an isolated Pt adatom on strained Cu(100) (in-plane ε_xx = ε_yy = −1.5%) was studied in r²SCAN+rVV10, where its nearest-neighbor Cu distance at the saddle point of the minimum-barrier hop equals 2.33 Å, its height above the topmost atom of the clean surface at the saddle point of the lowest-barrier hop equals 1.80 Å, its q_Bader at the saddle point of the easiest hop equals -0.51 e and its abs(μ_spin) on the adatom (Hirshfeld, easiest-hop saddle) equals 0.00 μ_B.